Calculated properties

| Formula | Symmetry | Case | Functional | Calculated band gap [eV] |
|---|---|---|---|---|
| MoPt2Si2Ge | Pmc21 | (110) surface, 9.8 Å film | HSE06 | 0.00 |